PBE run on Mg2Ge2As3P (C2, #5) finished: average distance from P to its 4 nearest neighbors = 2.465 Å, average distance from As to its 4 nearest neighbors = 2.552 Å